Compound, Symmetry, Theory, Bulk modulus [GPa]
Sc2AsPO6, "R3m, #160", PBEsol, 91
BaB2PbO6, "R-3, #148", MACE-MPA-0 (machine-learned potential), 83
HfSnSe2Te2, P-3m1, HSE06+D3(BJ), 40
Ir2NiCoAl4, "Cmmm, #65", MACE-MPA-0 (machine-learned potential), 213
Hg2Br3I, "Cm, #8", rVV10, 14
Cs2RbPF6, "Fm-3m, #225", HSE12s+SOC, 33
CaHgBr2, "R-3m, #166", LDA, 16
B3N2P, "C222, #21", GFN1-xTB (tight binding), 272
WCoPt, Imm2, PBEsol, 309
BaLa2Ag, "P4mm, #99", HSE06, 22
CsBaCl3, "P4/mbm, #127", PET-OMat-S+D3(BJ) (machine-learned potential), 18
Ta2NbWMo2, "Cmmm, #65", MACE-MPA-0 (machine-learned potential), 273
Ru4Ni3PdP4, P-43m, PBEsol, 242
BaSbH, R3m, PET-MAD-S 1.6 (machine-learned potential), 27
LaEr2Tl, P4/mmm, MACE-MPA-0 (machine-learned potential), 48
ZnAl2SnBi4, "I-42m, #121", PET-OMAD-S (machine-learned potential), 39
Ti2W2C3, "Imm2, #44", PBEsol, 288
MnAlPb, "I4mm, #107", PBEsol, 59
CdInGaSnAs4, "I-4, #82", PET-MAD-S 1.6 (machine-learned potential), 56
Sc3Rh2Pt, P4/mmm, PBEsol, 152
YTeI, "Pmmn, #59", rev-vdW-DF2, 22
Ba2CaSe3, "P-3m1, #164", PET-OMAD-S (machine-learned potential), 42
In3AlSbN3, "Pmm2, #25", PET-OMAD-S (machine-learned potential), 99
V2Ag2C, "R-3m, #166", PET-OMat-S (machine-learned potential), 119